Computed values

We ran PBEsol+D3 on the (0001) surface of Sn [P63/mmc] (3.8 Å film, hydrogen-capped) and found that its E_vac − E_VBM is 4.80 eV.

When Y₃Te₂S₂ [C2/m] is calculated with PBEsol, the ΔHf is -1.80 eV per atom.

When the Lu_{Sc} defect (next to 4 Cu, 7 Ga and 4 Sc) in Sc₃Cu₂Ga₃ [Cmcm] (1 in 18) is calculated with vdW-DF-cx, the electronic density of states near the Fermi level (within about 0.4 eV) is 0.656 states/eV per atom.

When GaAl₅PAs₅ [R3] is calculated with LDA, the calculated largest gap near EF is 1.446 eV and the calculated occupied-unoccupied gap is 1.446 eV.

We ran PBEsol on the Ca_{Sr}× defect in SrCaRu₂Ge₂ [P4mm] (24-atom cell) and found that its electronic density of states near the Fermi level (within about 0.4 eV) is 0.457 states/eV per atom.

When the Tl_{Sm}× defect in SmTlS₂ [R3̄m] (28-atom cell, from the pure elements) is calculated with r2SCAN (remark: doubtful: it includes the strain energy of another functional's geometry), the E_form is 3.83 eV.

We ran MACE-MPA-0 (machine-learned potential) on Ca₃MgIn₄ [P4/mmm] and found that its lowest zone-center optical phonon frequency (negative if imaginary) is 46.09 cm-1.

We ran rVV10 on the V_{S}× defect (site 6 of 7) in Ta₂W₂S₇Te [P1] (24-atom cell, from the pure elements) (remark: doubtful: it relaxed to a cell whose proportions differ from the given one's by over 8%) and found that its E_form is 2.95 eV.

We ran r2SCAN on a neutral Ti vacancy (next to 1 Al, 8 Ru and 5 Ti) in Ti2Ru3Ni2Al3 [P4mm] (40-atom cell) and found that its electronic density of states near the Fermi level (within about 0.4 eV) is 0.418 states/eV per atom.

We ran LDA on the Al_{B} defect (site 2 of 2) in InGa₂B₂As₅ [R3m] (1 in 8) (remark: doubtful: it includes the strain energy of another functional's geometry) and found that its substitution energy E_sub is -2.02 eV.

When the Co_{Ru} defect in YRuP [P6̄2m] (1 in 9) is calculated with r2SCAN, the substitution energy E_sub is 0.85 eV.

When the Pt_{Cu}× defect in Nb₅Pt₄Cu [P4/mmm] (40-atom cell) is calculated with PBEsol, the electronic density of states near the Fermi level (within about 0.4 eV) is 0.707 states/eV per atom.